When Zn4SeTe2S (space group Cm) is calculated with HSE06, the CBM effective mass is 0.16 m0.
When SiGe2P4 (space group P21/m) is calculated with r2SCAN, the theoretical density is 3.091 g/cm3, the average nearest-neighbor distance is 2.278 Å, the lattice parameter a is 9.854 Å, the b-axis length is 3.741 Å, the unit-cell edge length c is 9.923 Å and the lattice angle β of the conventional cell is 119.2 deg.